compound	space group	theory	remark	result	experiment
trigonal Hf2TiSe6	#164	rVV10	-	single-crystal elastic constant C44 11.85 GPa; Poisson's ratio (Voigt–Reuss–Hill average) 0.238	-
cubic HfRuCoZn	#216	PBEsol	-	single-crystal elastic constant C44 86.11 GPa; free-carrier plasma energy averaged over all directions 4.270 eV; product of resistivity and electron mean free path, averaged over directions 9.266 10⁻¹⁶ Ω m²; Poisson's ratio (Voigt–Reuss–Hill average) 0.338; vL (polycrystal) 4.896 km/s; transverse wave speed cT in a polycrystalline solid 2.420 km/s	-
tetragonal MgTaIr2	#139	PET-OMat-S (machine-learned potential)	-	single-crystal elastic constant C44 110.6 GPa; Poisson's ratio (Voigt–Reuss–Hill average) 0.291; vL (polycrystal) 4.803 km/s; transverse wave speed cT in a polycrystalline solid 2.605 km/s; ΘD (elastic) 345.8 K	-
rhombohedral AuAlS2	#166	MACE-MPA-0 (machine-learned potential)	-	single-crystal elastic constant C44 18.12 GPa; Poisson's ratio (Voigt–Reuss–Hill average) 0.332	-
rhombohedral ordered In0.4Ga0.6As0.2Sb0.8	#160	PET-OMat-S+D3(BJ) (machine-learned potential)	-	single-crystal elastic constant C44 21.54 GPa; Poisson's ratio (Voigt–Reuss–Hill average) 0.286; empirically estimated Vickers hardness 3.636 GPa; vL (polycrystal) 3.810 km/s; transverse wave speed cT in a polycrystalline solid 2.084 km/s; ΘD (elastic) 222.7 K	-
tetragonal CaZrIr2	#123	PBEsol	-	single-crystal elastic constant C44 61.38 GPa; Poisson's ratio (Voigt–Reuss–Hill average) 0.312; vL (polycrystal) 4.202 km/s; transverse wave speed cT in a polycrystalline solid 2.194 km/s; ΘD (elastic) 276.9 K	-
trigonal TaMo2SiC4	#156	PBEsol	-	single-crystal elastic constant C44 67.98 GPa; Poisson's ratio (Voigt–Reuss–Hill average) 0.379; vL (polycrystal) 6.255 km/s; transverse wave speed cT in a polycrystalline solid 2.758 km/s; ΘD (elastic) 401.4 K	-
Zr2SiP3	P-4m2	MACE-MPA-0 (machine-learned potential)	-	single-crystal elastic constant C44 68.76 GPa; Poisson's ratio (Voigt–Reuss–Hill average) 0.246; vL (polycrystal) 7.250 km/s; transverse wave speed cT in a polycrystalline solid 4.207 km/s; ΘD (elastic) 545.6 K	-
trigonal BGa3P3Sb	#156	PET-MAD-S 1.6 (machine-learned potential)	-	single-crystal elastic constant C44 40.20 GPa; Poisson's ratio (Voigt–Reuss–Hill average) 0.267; empirically estimated Vickers hardness 6.612 GPa; vL (polycrystal) 5.499 km/s; transverse wave speed cT in a polycrystalline solid 3.101 km/s; ΘD (elastic) 379.5 K	-
trigonal Sc3YAl8	#156	PET-OMat-S (machine-learned potential)	-	single-crystal elastic constant C44 62.91 GPa; Poisson's ratio (Voigt–Reuss–Hill average) 0.192; vL (polycrystal) 7.249 km/s; transverse wave speed cT in a polycrystalline solid 4.476 km/s; ΘD (elastic) 553.2 K	-
tetragonal Ba3STe2	#139	PET-MAD-S 1.6 (machine-learned potential)	-	single-crystal elastic constant C44 14.61 GPa; Poisson's ratio (Voigt–Reuss–Hill average) 0.242; vL (polycrystal) 3.575 km/s; transverse wave speed cT in a polycrystalline solid 2.087 km/s; ΘD (elastic) 201.4 K	-
rhombohedral AgAlF6	#148	SevenNet-0 (machine-learned potential)	-	single-crystal elastic constant C44 34.58 GPa; Poisson's ratio (Voigt–Reuss–Hill average) 0.223; vL (polycrystal) 3.950 km/s; transverse wave speed cT in a polycrystalline solid 2.358 km/s; ΘD (elastic) 328.1 K	-
tetragonal MoCo4Al3	#123	SevenNet-0 (machine-learned potential)	-	single-crystal elastic constant C44 77.36 GPa; Poisson's ratio (Voigt–Reuss–Hill average) 0.383; vL (polycrystal) 6.199 km/s; transverse wave speed cT in a polycrystalline solid 2.699 km/s; ΘD (elastic) 392.4 K	-
tetragonal BaCu2GaGe	#119	PET-MAD-S 1.6 (machine-learned potential)	-	single-crystal elastic constant C44 39.05 GPa; Poisson's ratio (Voigt–Reuss–Hill average) 0.267; vL (polycrystal) 3.568 km/s; transverse wave speed cT in a polycrystalline solid 2.013 km/s; ΘD (elastic) 243.3 K	-
rhombohedral TiSiC2	#160	PET-OMat-S (machine-learned potential)	-	single-crystal elastic constant C44 30.05 GPa; Poisson's ratio (Voigt–Reuss–Hill average) 0.329	-
tetragonal ScPt2Cd	#119	MACE-MPA-0 (machine-learned potential)	-	single-crystal elastic constant C44 56.17 GPa; Poisson's ratio (Voigt–Reuss–Hill average) 0.350; vL (polycrystal) 3.957 km/s; transverse wave speed cT in a polycrystalline solid 1.900 km/s; ΘD (elastic) 245.4 K	-
rhombohedral AgPt2Zn2Ga2	#166	PET-MAD-S 1.6 (machine-learned potential)	-	single-crystal elastic constant C44 23.26 GPa; Poisson's ratio (Voigt–Reuss–Hill average) 0.355; vL (polycrystal) 3.679 km/s; transverse wave speed cT in a polycrystalline solid 1.745 km/s; ΘD (elastic) 232.3 K	-
beta-tin nitride	#176	PBEsol	-	single-crystal elastic constant C44 33.35 GPa; Poisson's ratio (Voigt–Reuss–Hill average) 0.371; empirically estimated Vickers hardness 4.847 GPa; vL (polycrystal) 5.148 km/s; transverse wave speed cT in a polycrystalline solid 2.333 km/s; ΘD (elastic) 307.1 K	Sn3N4 (γ, spinel, Fd-3m): Vickers hardness = 11 GPa
SrAu2Cd	R-3m	SevenNet-0 (machine-learned potential)	-	single-crystal elastic constant C44 15.50 GPa; Poisson's ratio (Voigt–Reuss–Hill average) 0.370; vL (polycrystal) 2.769 km/s; transverse wave speed cT in a polycrystalline solid 1.256 km/s; ΘD (elastic) 142.4 K	-
rhombohedral Cd2Zn5S5Te2	#160	PBEsol	-	single-crystal elastic constant C44 20.64 GPa; Poisson's ratio (Voigt–Reuss–Hill average) 0.328; vL (polycrystal) 4.363 km/s; transverse wave speed cT in a polycrystalline solid 2.209 km/s; ΘD (elastic) 258.6 K	-
TaNbSi2C4	P3m1	PBEsol	-	single-crystal elastic constant C44 43.19 GPa; Poisson's ratio (Voigt–Reuss–Hill average) 0.329; vL (polycrystal) 7.021 km/s; transverse wave speed cT in a polycrystalline solid 3.545 km/s; ΘD (elastic) 514.7 K	-
tetragonal ordered AgIn2.5Al0.5	#139	MACE-MPA-0 (machine-learned potential)	-	single-crystal elastic constant C44 3.93 GPa; Poisson's ratio (Voigt–Reuss–Hill average) 0.450; vL (polycrystal) 2.719 km/s; transverse wave speed cT in a polycrystalline solid 0.822 km/s; ΘD (elastic) 97.59 K	-
tetragonal TiVC	#122	PET-MAD-S 1.6 (machine-learned potential)	-	single-crystal elastic constant C44 111.8 GPa; Poisson's ratio (Voigt–Reuss–Hill average) 0.297; vL (polycrystal) 8.161 km/s; transverse wave speed cT in a polycrystalline solid 4.387 km/s; ΘD (elastic) 637.0 K	-
tetragonal Mg2NbZn3	#123	MACE-MPA-0 (machine-learned potential)	doubtful: it relaxed to a cell whose proportions differ from the given one's by over 8%	single-crystal elastic constant C44 47.68 GPa; Poisson's ratio (Voigt–Reuss–Hill average) 0.304; vL (polycrystal) 4.493 km/s; transverse wave speed cT in a polycrystalline solid 2.384 km/s; ΘD (elastic) 308.9 K	-